First-principles data

DFT-LDA gives the V_Pd^{×} defect in palladium silicide (I4/mmm) (biaxial ε∥ = +1.5% on (001), 24 atoms/cell) a density of states N(E) averaged over approximately EF ± 0.4 eV of 0.432 states/eV per atom.
r2SCAN meta-GGA gives TaMoCo6 (P-6m2) a density of states N(E) averaged over approximately EF ± 0.4 eV of 0.842 states/eV per atom.
LDA+SOC predicts that HfAl2 (Fd-3m) has a density of states N(E) averaged over approximately EF ± 0.4 eV of 0.377 states/eV per atom.
GGA-PBEsol gives the Mg_In defect in L21 LuAu2In (substitution level 1/8) a density of states N(E) averaged over approximately EF ± 0.4 eV of 0.387 states/eV per atom.